| formula | case | theory | remark | binding energy before reaction (negative if bound) [eV] | reaction energy relative to the separated reactants [eV] |
|---|---|---|---|---|---|
| H/Si(110) surface, H-covered everywhere but the reaction site | reaction AsH3(g) → AsH2* + H* (dissociative adsorption) at two bonded surface atoms (bare Si and bare Si), surface cell area 1.25 nm² | HSE06-D3(BJ)//r²SCAN+rVV10 | not checked against measurements | -1.01 | -2.66 |